At the DFT-r2SCAN level, interstitial H in amorphous In-Ga-Sn oxide (In:Ga:Sn = 1:1:1) (charge +1, as a hydroxyl whose O is bonded to Ga at 1.86 Å, Sn at 2.06 Å, with the next O 1.45 Å from H) (remark: a learned potential made the glass; this method's wavenumbers just missed their lab check) shows an O-H stretching mode frequency (harmonic) of 2207 cm^-1, an oxygen–hydrogen bond length of 1.046 Å and a Bader charge of H of 0.64 e.
According to DFT-r2SCAN, a-In-Sn-Zn-O (In:Sn:Zn = 4:1:1) containing an H_i defect (in charge state +1, bonded as H–O(In)3 with O–In distances 2.16, 2.29, 2.38 Å, next O 1.78 Å from H) (remark: a learned potential made the glass; this method's wavenumbers just missed their lab check) has an O-H stretching mode frequency (harmonic) of 3132 cm^-1, an oxygen–hydrogen bond length of 0.995 Å and a Bader charge of H of 0.62 e.